Computed values

Crystal  Case  Theory  Remark  Core-level Al 2p3/2 binding-energy shift (relative to Al bonded to C and 2 Cl in gaseous AlMeCl2) [eV]
hydroxylated α-Al2O3(0001), with 15.3 bridging OH per nm²  Al atom (bonded to C and 2 Cl, and to O of the surface) of intact adsorbed AlMeCl2, coverage 0.73 per nm²  PBEsol ΔSCF on r2SCAN+rVV10 geometries  not checked against measurements  -2.87